At the rev-vdW-DF2//r2SCAN+rVV10 level, initially bare m-ZrO2(-111) at an oxygen replacement density of 5.3 nm⁻², with 2 Cl taking the place of each O (1.33 nm² surface cell) (remark: a rebuilt layer, which a real surface needn't reach) shows a ΔE_vac vs. the unmodified surface (referenced to the potential deep in the slab) of 2.12 eV.
At the rev-vdW-DF2//r2SCAN+rVV10 level, β-Si3N4(0001) (6.0 NH2/nm², 6.0 NH/nm²) after Br substitution of 6.0 NH2/nm² (1.50 nm² surface cell) shows a ΔE_vac vs. the unmodified surface (referenced to the potential deep in the slab) of 2.12 eV.
According to rev-vdW-DF2//r2SCAN+rVV10, initially bare bixbyite In2O3(111), after replacing 3.4 O per nm² by 2 Br each (1.78 nm² cell) (remark: a rebuilt layer, which a real surface needn't reach) has a ΔE_vac vs. the unmodified surface (referenced to the potential deep in the slab) of 0.93 eV.
According to r2SCAN+rVV10, hydroxylated anatase TiO2(001), with 4.7 terminal OH per nm², after adsorbing 3.1 HF per nm² (1.28 nm² cell) has a ΔE_vac vs. the unmodified surface (referenced to the potential deep in the slab) of -0.13 eV.
According to r2SCAN+rVV10, a rearranged form of α-cristobalite SiO2(101) with NH2, after replacing 4.9 NH2 per nm² by Cl (1.63 nm² surface cell) (remark: the surface is metastable, as it has a lower form) has a ΔE_vac vs. the unmodified surface (referenced to the potential deep in the slab) of 2.12 eV.
According to rev-vdW-DF2//r2SCAN+rVV10, initially clean rutile SnO2(110) with 4.7 O atoms per nm² each replaced by 2 Cl atoms (1.29 nm² surface cell) (remark: sensitive to the slab's thickness) has a ΔE_vac vs. the unmodified surface (referenced to the potential deep in the slab) of -0.17 eV.
According to rev-vdW-DF2//r2SCAN+rVV10, alpha-Al2O3 (0001) bearing 15.3 bridging OH per nm², with 10.2 OH per nm² replaced by Br (1.37 nm² surface cell) (remark: a rebuilt layer, which a real surface needn't reach) has a ΔE_vac vs. the unmodified surface (referenced to the potential deep in the slab) of 3.90 eV.
At the HSE06//r2SCAN+rVV10 level, amorphous HfO2 with 6.7 OH per nm², after replacing 5.0 OH per nm² by Br (1.20 nm² cell) (remark: a rebuilt layer, which a real surface needn't reach; one patch of a glass that a learned potential made) shows a ΔE_vac vs. the unmodified surface (referenced to the potential deep in the slab) of 1.99 eV.
At the RPBE//r2SCAN+rVV10 level, Ge(100) slab with H surface coverage of 7.8 atoms per square nanometre, built from the bare p(2×2) surface with buckled dimers (1.28 nm² surface cell) (remark: a rebuilt layer, which a real surface needn't reach; r2SCAN+rVV10 missed its lab check on level shifts) shows a ΔE_vac vs. the unmodified surface (referenced to the potential deep in the slab) of -0.08 eV.
At the RPBE//r2SCAN+rVV10 level, initially bare MgO(100), after replacing 0.7 O per nm² by 2 F each (1.41 nm² cell) shows a ΔE_vac vs. the unmodified surface (referenced to the potential deep in the slab) of 0.40 eV.
At the HSE06//r2SCAN+rVV10 level, initially bare amorphous InGaZnO4, after adsorbing 7.7 HF per nm² (1.16 nm² cell) (remark: a rebuilt layer, which a real surface needn't reach; one patch of a glass that a learned potential made) shows a ΔE_vac vs. the unmodified surface (referenced to the potential deep in the slab) of -0.33 eV.
According to HSE06//r2SCAN+rVV10, the clean AlN(10-10) surface after uptake of 6.5 Cl atoms/nm² (0.93 nm² surface cell) (remark: a rebuilt layer, which a real surface needn't reach) has a ΔE_vac vs. the unmodified surface (referenced to the potential deep in the slab) of 1.76 eV.
According to rev-vdW-DF2//r2SCAN+rVV10, initially bare GaN(10-10) with 2.0 N per nm² removed and 3 Cl put in place of each (0.99 nm² surface cell) has a ΔE_vac vs. the unmodified surface (referenced to the potential deep in the slab) of 1.81 eV.
At the HSE06//r2SCAN+rVV10 level, Si(100)-(2×1), with one H on each dimer atom, after replacing 5.1 H per nm² by Br (1.18 nm² cell) (remark: r2SCAN+rVV10 missed its lab check on level shifts) shows a ΔE_vac vs. the unmodified surface (referenced to the potential deep in the slab) of 0.81 eV.
At the r2SCAN+rVV10 level, the hydroxylated (010) face of beta-Ga2O3, originally bearing 5.8 terminal and 5.8 bridging OH per square nanometer, of which 5.8 per square nanometer are replaced by fluorine (1.37 nm² surface cell) shows a ΔE_vac vs. the unmodified surface (referenced to the potential deep in the slab) of 1.45 eV.
At the r2SCAN+rVV10 level, initially bare wurtzite ZnO(10-10), after adsorbing 3.0 HBr per nm² (1.34 nm² cell) shows a ΔE_vac vs. the unmodified surface (referenced to the potential deep in the slab) of 0.39 eV.
At the RPBE//r2SCAN+rVV10 level, 4H-SiC(0001), with one H on each top Si atom, after adsorbing 2.0 HCl per nm² (0.98 nm² surface cell) (remark: a rebuilt layer, which a real surface needn't reach; on the hexagonally stacked one of this polytype's two terraces; r2SCAN+rVV10 missed its lab check on level shifts) shows a ΔE_vac vs. the unmodified surface (referenced to the potential deep in the slab) of 0.19 eV.
At the r2SCAN+rVV10 level, monolayer MoS2, after adsorbing 2.9 Cl per nm² (1.40 nm² cell) (remark: a rebuilt layer, which a real surface needn't reach; this coverage is unstable against its neighbours, or a lower structure was missed) shows a ΔE_vac vs. the unmodified surface (referenced to the potential deep in the slab) of 0.42 eV.
According to HSE06//r2SCAN+rVV10, initially bare InP(110), after adsorbing 6.1 HF per nm² (1.47 nm² cell) (remark: r2SCAN+rVV10 missed its lab check on level shifts) has a ΔE_vac vs. the unmodified surface (referenced to the potential deep in the slab) of 0.51 eV.